DFT results

crystal & symmetry & case & theory & result \\
\hline
TaZr3N & Pm-3m & - & PBEsol & density of states within about 0.2 eV of the Fermi energy 0.611 states/eV per atom; Hill shear modulus 85.90 GPa; VRH-averaged elastic modulus E 220.1 GPa; elastic tensor component C11 260.6 GPa; elastic tensor component C12 121.2 GPa; elastic tensor component C44 98.75 GPa \\
HfTaNbC2 & Imm2 & +2% biaxial strain in the (001) plane, other dimensions held & r2SCAN & density of states within about 0.2 eV of the Fermi energy 0.310 states/eV per atom; strain energy Es 19.96 meV per atom; ⟨σ∥⟩ (tension positive) 11.00 GPa \\
InTi5 & P-6m2 & at 10 GPa & OFR2 & density of states within about 0.2 eV of the Fermi energy 0.886 states/eV per atom \\
NiPtRu2 & Cmmm & +0.8% biaxial strain in the (100) plane & AM05 & density of states within about 0.2 eV of the Fermi energy 1.491 states/eV per atom; Fermi-surface average of vF 3.526 10⁵ m/s; strain energy Es 2.470 meV per atom; ⟨σ∥⟩ (tension positive) 3.805 GPa \\